Simulation summary

| formula | space group | theory | remark | highest Γ-point phonon frequency [1/cm] |
|---|---|---|---|---|
| cubic Ag₃Mg₄F₁₂ | No. 204 | DFT-r2SCAN | without LO-TO splitting | 482 |